First-principles data

With DFT (PBEsol), we obtain for rhombohedral Ag₂CuSr₃As₃ [R32, #155] (at p = 2 GPa) a DOS within ~0.2 eV of E_F of 0.198 states/eV per atom. Calculations on A15 SnMo₃ ((110) plane strained biaxially by -1.6%) with HSE06 hybrid DFT yield a calculated E_g of 0.0 eV. Calculations on Au3Cu [Pmm2] with DFT-LDA yield a DOS within ~0.2 eV of E_F of 0.322 states/eV per atom and an average band velocity magnitude at E_F of 10.71 10⁵ m/s. Calculations on tetragonal Rb₂AsBr₅ [I4mm, #107] with PBEsol+D3(BJ) (remark: doubtful: it includes the strain energy of another functional's geometry) yield an E_form of -1.4 eV atom⁻¹.